DFT results

Crystal	System	Functional	Remark	log10 of the equilibrium fractional coverage of the molecular (non-dissociated) precursor state at 250 °C, ignoring its reactions
amorphous SiO2 with 4.1 OH per nm²	tetrakis(tert-butoxo)hafnium adsorbed on a full inhibitor layer of acetic acid (bound by AcOH + OH* → C2H3O2* + H2O; 3.4 per nm²), less one molecule per cell,, 1.45 nm² cell, gas at 10 Pa	transition-state theory on rev-vdW-DF2//r²SCAN+rVV10	not checked against measurements; one patch of a glass that a learned potential made; the slab has a lower form; with estimated vibrations	-10.6